Computed values

DFT (LDA) predicts that ZrZn [Pm3̄m, no. 221] has a magnetic moment of 0.00 μB/atom.